First-principles data

Crystal; System; Theory; Remark; log10 of the equilibrium fractional coverage by the intact molecule at 250 °C, ignoring reactions
methylated amorphous SiO2 with 2.8 Si-CH3/nm² and 1.4 OH/nm² (model of SiOCH); methanethiol adsorbed, 1.45 nm² supercell, gas pressure 10 Pa; transition-state theory on HSE06-D3(BJ)//r²SCAN+rVV10; "not checked against measurements; one patch of a glass that a learned potential made; the slab may have a lower form"; -6.1
a-Al2O3 (7.2 OH/nm²); "Mo(CO)6 adsorbed on a full inhibitor layer of 1,3-dimethylimidazol-2-ylidene (bound by IMe → IMe*; 0.9 per nm²), 1.11 nm² supercell, gas pressure 10 Pa"; transition-state theory on optB88-vdW//r²SCAN+rVV10; "not checked against measurements; one patch of a glass that a learned potential made; the slab has a lower form; with estimated vibrations"; -3.7
bare W(110); "(cyclopentadienyl)tris(dimethylamido)hafnium adsorbed on a full inhibitor layer of bis(dimethylamino)dimethylsilane (bound by SiMe2(NMe2)2 → SiC4H12N* + C2H6N*; 1.3 per nm²), less one molecule per cell,, 1.48 nm² cell, gas at 10 Pa"; transition-state theory on r²SCAN+rVV10; "not checked against measurements; with estimated vibrations"; 0.0
non-crystalline Si3N4 with 4.3 surface NH2 and 4.3 surface NH per square nanometer; "bis(cyclopentadienyl)ruthenium adsorbed on a full inhibitor layer of butanal (bound by butanal → C4H8O*; 0.9 per nm²), 1.16 nm² supercell, gas pressure 10 Pa"; transition-state theory on optB88-vdW//r²SCAN+rVV10; "not checked against measurements; one patch of a glass that a learned potential made; the slab has a lower form; with estimated vibrations"; -3.0